Simulation summary

- rhombohedral KYSSe in R3m: HISS (remark: without LO-TO splitting) highest phonon wavenumber at q = 0 (without LO–TO splitting) 266 cm⁻¹